Compound & Symmetry & Case & Theory & Computed smallest direct gap [eV] \\
\hline
zinc silicon nitride & R-3m & - & WC & 2.793 \\
YLa$_3$O$_8$ & Cm & on the lattice of YLu3O8 & DFT-LDA & 3.740 \\
In$_2$BAl$_2$N$_5$ & R3m & - & AM05 & 0.829 \\
CsGaSe2 & C2/c & - & HSE06 hybrid DFT & 3.540 \\